Computed values

- Cd2ZnTe3 in P-3m1, on the lattice of Pb2ZnTe3: vdW-DF-cx DOS near EF (about ±0.2 eV) 0.487 states/eV per atom
- ZnSiN2 in P-6m2: LDA (VWN) DOS near EF (about ±0.2 eV) 0.271 states/eV per atom, mean magnitude of the group velocity on the Fermi surface 5.167 10⁵ m/s